Computed values

Calculations on orthorhombic Sr2Ge (Pnma) with G₀W₀@HSE06 with spin-orbit coupling yield a signed inversion gap at the G0W0 level (negative when bands are inverted) of 1.13 eV and a G0W0 class margin of 1.13 eV.
With G₀W₀@HSE06 with spin-orbit coupling, we obtain for AcAs (Fm-3m) a signed inversion gap at the G0W0 level (negative when bands are inverted) of 0.64 eV and a G0W0 class margin of 0.64 eV.
With G₀W₀@HSE06 with spin-orbit coupling, we obtain for ZrAsTe (Immm) a signed inversion gap at the G0W0 level (negative when bands are inverted) of -1.82 eV and a G0W0 class margin of 1.81 eV.
Calculations on Ga8BiAs7 (F-43m) with G₀W₀@HSE06 with spin-orbit coupling yield a signed inversion gap at the G0W0 level (negative when bands are inverted) of 0.51 eV and a G0W0 class margin of 0.51 eV.
With G₀W₀@HSE06 with spin-orbit coupling, we obtain for pyrite-type MgTe2 a signed inversion gap at the G0W0 level (negative when bands are inverted) of 2.19 eV and a G0W0 class margin of 2.19 eV.
With G₀W₀@HSE06 with spin-orbit coupling, we obtain for Ga4Bi3As (P-43m) a signed inversion gap at the G0W0 level (negative when bands are inverted) of -1.17 eV and a G0W0 class margin of 1.17 eV.
Calculations on YIrGe (Pnma) with G₀W₀@HSE06 with spin-orbit coupling yield a signed inversion gap at the G0W0 level (negative when bands are inverted) of 0.32 eV and a G0W0 class margin of 0.32 eV.
With G₀W₀@HSE06 with spin-orbit coupling, we obtain for Sc4GeTe4 (C2/m) a signed inversion gap at the G0W0 level (negative when bands are inverted) of 0.66 eV and a G0W0 class margin of 0.66 eV.
Calculations on ordered HgGe0.5Si0.5As2 (I-4) with G₀W₀@HSE06 with spin-orbit coupling yield a signed inversion gap at the G0W0 level (negative when bands are inverted) of -0.01 eV and a G0W0 class margin of 0.01 eV.
Calculations on Sn6S5 (C2/m) with G₀W₀@HSE06 with spin-orbit coupling yield a signed inversion gap at the G0W0 level (negative when bands are inverted) of 0.63 eV and a G0W0 class margin of 0.63 eV.
With G₀W₀@HSE06 with spin-orbit coupling, we obtain for As3Se2S (P-3m1) a signed inversion gap at the G0W0 level (negative when bands are inverted) of -0.06 eV and a G0W0 class margin of 0.06 eV.
With G₀W₀@HSE06 with spin-orbit coupling, we obtain for chalcopyrite AgGaTe2 a signed inversion gap at the G0W0 level (negative when bands are inverted) of 1.28 eV and a G0W0 class margin of 1.28 eV.
With G₀W₀@HSE06 with spin-orbit coupling, we obtain for La2Ge2Se (R-3m) a signed inversion gap at the G0W0 level (negative when bands are inverted) of -0.95 eV and a G0W0 class margin of 0.11 eV.
Calculations on skippenite (Bi2TeSe2) with G₀W₀@HSE06 with spin-orbit coupling yield a signed inversion gap at the G0W0 level (negative when bands are inverted) of 0.37 eV and a G0W0 class margin of 0.37 eV.